Calculations on LiMnP2S6 in C2/c with r2SCAN+rVV10 yield an energy above the hull (EAH) of 23 meV/atom, an E_coh per atom of 3.72 eV atom⁻¹ and a mass density of 2.51 g/cm^3.

With r2SCAN+rVV10, we obtain for KLiPaSe3 in P21/m a magnetic moment of 0.00 μB per atom.

Calculations on C9H5F3Hg in P2_12_12_1 with r2SCAN+rVV10 yield a n(F 2p) per atom summed over filled states of 5.1 and a F 2p-band center vs. VBM (occupied states) of -5.78 eV.

With r²SCAN, we obtain for La2Ga3Ge in Pmm2 an unscreened Drude ħω_p of 3.53 eV, a minimum Drude plasma frequency over polarization directions of 3.09 eV, a lowest plasmon frequency of 13.20 eV, a −ε′/ε″ (633 nm) of 0.23, a solar absorptance of an opaque sample of 48 % and a luminous transmittance of a 10 nm thick film of 32 %.